First-principles data

* K3OI (Pm-3m), I_i: r2SCAN+rVV10 with HSE06 band edges unpaired-spin count for q = +1 0.00, unpaired-spin count for q = 0 1, unpaired-spin count for q = -1 0.00
* MgCdSe2 (P-4m2), In_Cd: r2SCAN+rVV10 with HSE06 band edges (remark: further charges may be stable) unpaired-spin count for q = +1 0.00, unpaired-spin count for q = 0 1